Q: What does PBEsol give for orthorhombic Hf4SiC [Imma]?
A: The density ρ is 11.17 g/cm^3, the mean NN distance is 2.329 angstrom, the length of lattice vector a is 6.702 angstrom, the b-axis lattice constant is 6.877 angstrom, the lattice parameter c is 9.732 angstrom and the average distance from the Hf site to its first coordination shell is 2.295 angstrom.

Q: What does PBEsol give for cubic PtLaSb [F-43m]?
A: The density ρ is 9.787 g/cm^3, the mean NN distance is 2.928 angstrom, the length of lattice vector a is 6.763 angstrom and the average La-site bond length (4 nearest neighbors) is 2.928 angstrom.

Q: What does r2SCAN give for monoclinic CdMgGe2O4 [Pm]?
A: The density ρ is 5.055 g/cm^3, the mean NN distance is 1.918 angstrom, the length of lattice vector a is 4.886 angstrom, the b-axis lattice constant is 3.095 angstrom, the lattice parameter c is 7.582 angstrom and the angle between the a and c axes of the conventional cell is 97.56 degrees.

Task: estimate the r2SCAN result for cubic HfSrBaGeO6 [F-43m].
Answer: density ρ 7.489 g/cm^3, mean NN distance 2.115 angstrom, length of lattice vector a 7.976 angstrom and average Ge-site bond length (6 nearest neighbors) 1.920 angstrom

Task: estimate the PBE result for tetragonal Ni6PdMn [P4/mmm].
Answer: density ρ 9.064 g/cm^3, mean NN distance 2.527 angstrom, length of lattice vector a 3.606 angstrom, lattice parameter c 7.234 angstrom and average Pd-site bond length (12 nearest neighbors) 2.576 angstrom

Experiment gives unstrained CsPbF3 (Pm-3m) a density of 6 g/cm³.
Task: estimate the PBEsol result for cubic cesium lead fluoride [Pm-3m] (+0.75% axial strain in the [001] direction).
Answer: density ρ 5.918 g/cm^3, mean NN distance 2.602 angstrom, shortest Pb–neighbor distance in the first coordination shell 2.399 angstrom, d_max from Pb to its first coordination shell 2.420 angstrom and mean transverse strain ε_trans -0.132 %

Q: What does PBEsol give for hexagonal CrHfN2 [P-6m2]?
A: The density ρ is 10.99 g/cm^3, the mean NN distance is 2.102 angstrom, the length of lattice vector a is 2.862 angstrom, the lattice parameter c is 5.505 angstrom and the average Cr-site bond length (6 nearest neighbors) is 2.050 angstrom.

In the lab, GdAlO3 (perovskite, Pnma) shows a density of 7.44 g/cm³ (from unit-cell volume).
Q: What does PBEsol give for rhombohedral gadolinium aluminate [R-3c]?
A: The density ρ is 7.538 g/cm^3, the mean NN distance is 1.969 angstrom, the length of lattice vector a is 5.284 angstrom, the lattice parameter c is 12.69 angstrom and the average Gd-site bond length (12 nearest neighbors) is 2.637 angstrom.